[r2SCAN+U+rVV10] monoclinic Al2VBr8 (aluminum vanadium bromide) (No. 12): mean electron mass = 14.00 electron masses
[r²SCAN] monoclinic Sr2Rh3As2 (strontium rhodium arsenide) (No. 12): quadrupole coupling size (As) = 50.6 MHz, highest NQR line (As) = 26.4 MHz
[r²SCAN] tetragonal SrMnAgP (strontium manganese silver phosphide) (No. 129): absorption of a small sphere in water (400 to 700 nm) = 22 μm²/μm³, absorption of a small sphere in water (700 to 1350 nm) = 11 μm²/μm³
[r²SCAN] PbGaPuO5 (C2/c): electron mass (at 4° from c) = 20 m_e
[r²SCAN] CaY2Pd3Al3 (Amm2): unscreened plasma energy of free electrons = 4.01 eV, least unscreened plasma energy over polarisations = 3.11 eV, lowest plasmon = 13.28 eV, plasmonic quality −ε1/ε2 at 633 nm = 0.38, sunlight absorbed by an opaque piece = 39 %, daylight through a 10 nm film = 39 %
[HSE] monoclinic Na2MnUSe4 (sodium manganese uranium selenide) (No. 10): computed band gap = 2.01 eV
[r2SCAN+rVV10 shifted to the HSE06 gap] C4H11NO3S (P21/c): refractive index at 589 nm (at 29° from a) = 1.58, refractive index at 589 nm (along b) = 1.59, refractive index at 589 nm (at 30° from c) = 1.59
[r2SCAN+rVV10] triclinic C14H14BrN (No. 2): electron density of states mass = 3.3 m_e, effective density of conduction states at 300 K = 1.5e+20 per cm³, distance to the next conduction band = 0.30 eV, hole mass = 3.9 m_e, hole density of states mass = 7.9 m_e, effective density of valence states at 300 K = 5.6e+20 per cm³
[r2SCAN+rVV10] Rb5PdAuO2 (P4/mmm): absorption of a small sphere in water (400 to 700 nm) = 11 μm²/μm³, absorption of a small sphere in water (700 to 1350 nm) = 3.7 μm²/μm³
[r²SCAN] Ti5Fe4Pt (P4/mmm): states at Fermi level with spin-orbit coupling = 0.62 per eV per atom, cohesive energy with spin-orbit coupling = 5.04 eV/atom
[HSE] monoclinic K2Y2NpS6 (potassium yttrium neptunium sulfide) (No. 12): computed least direct gap = 3.07 eV
[r²SCAN] hexagonal Ti4GeAsN2 (No. 187): energy of formation = -1.35 eV per atom
[HSE] orthorhombic La2NI2F (No. 72): computed least direct gap = 3.67 eV, computed band gap with spin-orbit coupling = 3.48 eV, computed least direct gap with spin-orbit coupling = 3.48 eV
[r²SCAN] tetragonal SrIrGe2Si (No. 107): shear modulus = 50.3 GPa, Young's modulus = 129 GPa, Poisson ratio = 0.28, density = 7.68 g/cm³, hydrostatic bulk modulus = 97.8 GPa, universal anisotropy index = 0.02
[r2SCAN+U+rVV10] rhombohedral NiTeF2 (No. 166): states at the Fermi level per eV per atom of its element (Ni 3d) = 0.002, states at the Fermi level per eV per atom of its element (Te 5s) = 0.021, states at the Fermi level per eV per atom of its element (Te 5p) = 0.87, states at the Fermi level per eV per atom of its element (F 2p) = 0.002
[HSE] rhombohedral CoAl3O6 (cobalt aluminum oxide) (No. 146): computed least direct gap = 4.81 eV, computed band gap with spin-orbit coupling = 4.76 eV
[r²SCAN] tetragonal La2IrPd3Ge4 (lanthanum iridium palladium germanide) (No. 99): states at the Fermi level = 0.55 per eV per atom
[r²SCAN] tetragonal VCo5Ga4 intermetallic (No. 123) (remark: metallic, and in good metals electrons carry most of the heat): bulk over shear modulus = 2.09, longitudinal sound speed = 5.87 km/s, transverse sound speed = 3.17 km/s, mean sound speed = 3.54 km/s, Debye temperature = 463 K, minimum lattice thermal conductivity = 1.3 W/(m K)
[r²SCAN] Ac2ScInO6 (P21/c): mean Bader basin volume (Sc) = 8.1 Å³, mean Bader basin volume (In) = 11.2 Å³, mean Bader basin volume (Ac) = 21.0 Å³, mean Bader basin volume (O) = 13.6 Å³
[r2SCAN+rVV10] monoclinic AgTe (silver telluride) (No. 12): absorption of a small sphere in water (400 to 700 nm) = 9.7 μm²/μm³, absorption of a small sphere in water (700 to 1350 nm) = 11 μm²/μm³
[r²SCAN] rhombohedral LaPt9In2 intermetallic (No. 166): width of hyperbolic range = 0.00 eV, mean interband ε2 from 800 to 2500 nm = 52
[r2SCAN+rVV10] monoclinic C30H18F12N6P2RhS6 (No. 12): energy above hull = 256 meV/atom, cohesive energy = 5.08 eV/atom, density = 2.03 g/cm³
[r²SCAN] tetragonal RuPd4 intermetallic (No. 87): field gradient Vzz (Ru) = -0.66 ×10²¹ V/m², field gradient's asymmetry (Ru) = 0.05, quadrupole coupling size (Ru) = 7.31 MHz, highest NQR line (Ru) = 2.19 MHz, field gradient Vzz (Pd) = -2.77 ×10²¹ V/m², field gradient's asymmetry (Pd) = 0.73
[r2SCAN+rVV10] InGeTe3 (P21/m): mean interband ε2 from 800 to 2500 nm = 15